At the r2SCAN+U level, FeCu2I4 in No. 121 shows a computed VBM–CBM gap of 1.9 eV.